* W2IrPt (Pmm2): PBE lowest optical phonon frequency at Γ (imaginary shown as negative) 99.84 cm⁻¹
* CuAsF4 (No. 166): SevenNet-0 (machine-learned potential) lowest optical phonon frequency at Γ (imaginary shown as negative) -262.1 cm⁻¹
* tungsten ditelluride, two-dimensional crystal, -1% in-plane biaxial strain: PET-OMAD-S (machine-learned potential) lowest optical phonon frequency at Γ (imaginary shown as negative) 120.5 cm⁻¹
* Pb2CGe (No. 160): SevenNet-l3i5 (machine-learned potential) lowest optical phonon frequency at Γ (imaginary shown as negative) 15.20 cm⁻¹
* ordered Ge0.25Si0.75O2 (No. 71), biaxially strained by +3% in the (010) plane, cell otherwise fixed: PBEsol lowest optical phonon frequency at Γ (imaginary shown as negative) 197.7 cm⁻¹
* Sc3AlN4 (C2/m), +6.75% shear strain between [100] and [010]: PBE lowest optical phonon frequency at Γ (imaginary shown as negative) 150.7 cm⁻¹
* YScPt2Ga10 (No. 47): PET-OMat-S (machine-learned potential) lowest optical phonon frequency at Γ (imaginary shown as negative) 44.11 cm⁻¹
* NiCu2 (No. 225): r²SCAN lowest optical phonon frequency at Γ (imaginary shown as negative) 184.6 cm⁻¹
* ScZnAlO4 (No. 160): PBEsol lowest optical phonon frequency at Γ (imaginary shown as negative) 92.50 cm⁻¹
* Al4HfZrC5 (R3m): PBE lowest optical phonon frequency at Γ (imaginary shown as negative) 98.87 cm⁻¹
* CaPbNb2O6 (No. 123): MACE-MPA-0 (machine-learned potential) lowest optical phonon frequency at Γ (imaginary shown as negative) -110.3 cm⁻¹
* lithium gallate (No. 123): LDA lowest optical phonon frequency at Γ (imaginary shown as negative) 146.5 cm⁻¹
* InGaAl2N4 (No. 111), external pressure of 2.5 GPa: MACE-MPA-0+D3(BJ) (machine-learned potential) lowest optical phonon frequency at Γ (imaginary shown as negative) 149.9 cm⁻¹
* TiRhAl2 (No. 166): PET-OMat-S (machine-learned potential) lowest optical phonon frequency at Γ (imaginary shown as negative) 83.68 cm⁻¹
* anatase titanium dioxide, -1% (001) biaxial strain: PBEsol lowest optical phonon frequency at Γ (imaginary shown as negative) 155.4 cm⁻¹
* Mg2Pb (Fm-3m), -2% uniaxial strain along [110]: PBE lowest optical phonon frequency at Γ (imaginary shown as negative) 157.6 cm⁻¹
* TiWN2 (No. 187), external pressure of 4 GPa: r²SCAN lowest optical phonon frequency at Γ (imaginary shown as negative) 159.6 cm⁻¹
* alpha-magnesium bismuthide: PBE lowest optical phonon frequency at Γ (imaginary shown as negative) 51.80 cm⁻¹
* SrSn2As2 (No. 166), -1.6% (0001) biaxial strain: revPBE+D3(BJ) lowest optical phonon frequency at Γ (imaginary shown as negative) 71.83 cm⁻¹
* Cd2PI (No. 156), -2.4% (0001) biaxial strain: rev-vdW-DF2 lowest optical phonon frequency at Γ (imaginary shown as negative) 26.42 cm⁻¹
* Mn2Au (No. 139): SevenNet-0 (machine-learned potential) (remark: not the ground state; doubtful: it relaxed to a cell whose proportions differ from the given one's by over 8%) lowest optical phonon frequency at Γ (imaginary shown as negative) 132.0 cm⁻¹
* NiSc (No. 221), -3% (001) biaxial strain: PBEsol lowest optical phonon frequency at Γ (imaginary shown as negative) 210.8 cm⁻¹
* In4Te2SeS (No. 156): MACE-MPA-0+D3(BJ) (machine-learned potential) lowest optical phonon frequency at Γ (imaginary shown as negative) 14.62 cm⁻¹
* Zr2CN (No. 166): PBEsol lowest optical phonon frequency at Γ (imaginary shown as negative) 172.7 cm⁻¹
* In2NAs (No. 160): PET-OMat-S (machine-learned potential) lowest optical phonon frequency at Γ (imaginary shown as negative) 53.37 cm⁻¹
* Li2Pt5Zn5 (Cmm2): PET-MAD-S 1.6 (machine-learned potential) lowest optical phonon frequency at Γ (imaginary shown as negative) 37.40 cm⁻¹
* Ge4Sn (I-4m2): LDA lowest optical phonon frequency at Γ (imaginary shown as negative) 49.74 cm⁻¹
* yttrium dialuminide (No. 227): r²SCAN lowest optical phonon frequency at Γ (imaginary shown as negative) 165.3 cm⁻¹
* TiSiO4 (F-43m), +2.4% shear strain between [110] and [001]: PET-MAD-S 1.6 (machine-learned potential) lowest optical phonon frequency at Γ (imaginary shown as negative) -48.62 cm⁻¹
* germanium monosulfide, two-dimensional crystal, uniaxial strain ε_yy = +2.4%, y in-plane and ⊥ shortest lattice vector: LDA lowest optical phonon frequency at Γ (imaginary shown as negative) 78.80 cm⁻¹
* orthorhombic tridymite (silica) (No. 20), -0.75% (001) biaxial strain: PBEsol lowest optical phonon frequency at Γ (imaginary shown as negative) 43.95 cm⁻¹, average electronic part of the relative permittivity 2.233, long-wavelength refractive index n_∞ averaged over polarisation directions 1.494; vs measured: unstrained SiO2 (amorphous): electronic permittivity 2.25; unstrained SiO2 (amorphous, fused quartz): refractive index 1.46 (visible)
* ordered Nb0.8Ta0.2N (No. 12): PET-OMat-S (machine-learned potential) lowest optical phonon frequency at Γ (imaginary shown as negative) 38.54 cm⁻¹